Simulation summary

- TiSi2 (space group No. 70), migration of the C interstitial, cell axes in order of increasing length a, b, c: RPBE on rescaled r2SCAN geometries (remark: not checked against measurements) migration barrier for diffusion along [100] (without zero-point energy) 0.90 eV, migration barrier for diffusion along [100] (with zero-point energy from r2SCAN) 0.87 eV
- RhSi (space group Pnma), B migration by the interstitial mechanism: PBEsol on rescaled r2SCAN geometries (remark: not checked against measurements) migration barrier for diffusion along [100] (without zero-point energy) 1.05 eV, migration barrier for diffusion along [100] (with zero-point energy from r2SCAN) 1.05 eV